Computed values

r2SCAN+U+rVV10 gives CrVO4-type VPO4 (space group Cmcm) a gain of a spin spiral over the lowest collinear order of 0.2 meV per magnetic atom.